DFT results

## Mg2CrMn3S8 in R-3m
PBEsol results
density of states within about 0.4 eV of the Fermi level: 0.598 states/eV per atom
spin polarisation near the Fermi level: -67.63 %
largest spin moment on one atom: 2.611 μB

## Ba2GaAl4Si3 in P-4m2, Ba_Ga^{0}, 40-atom cell
LDA results
density of states within about 0.4 eV of the Fermi level: 0.447 states/eV per atom

## AgCu in P4mm, Li_Ag (site 2 of 5), 1 in 20
r²SCAN+SOC results
density of states within about 0.4 eV of the Fermi level: 0.274 states/eV per atom

## Co6NiAgCu4 in Cm
r²SCAN+rVV10 results
density of states within about 0.4 eV of the Fermi level: 0.739 states/eV per atom
spin polarisation near the Fermi level: -62.50 %
largest spin moment on one atom: 1.999 μB